Simulation summary

Crystal  Symmetry  Case  Method  Result
MgLa2  Cmcm  -1% biaxial strain in the (001) plane  DFT (r2SCAN)  density of states N(E) averaged over approximately E_F ± 0.2 eV 1.091 states/eV per atom; E_strain 1.042 meV per atom; average in-plane stress (σ_xx + σ_yy)/2 (tensile > 0) -0.542 GPa
Y3Au2CuAl3  P-62m  -  hybrid DFT (HSE06)  density of states N(E) averaged over approximately E_F ± 0.2 eV 0.339 states/eV per atom